{"compound": "Bi6O7Cl3F", "space_group": "Pnma", "method": "DFT (r2SCAN)", "heat of formation [eV atom⁻¹]": -1.50}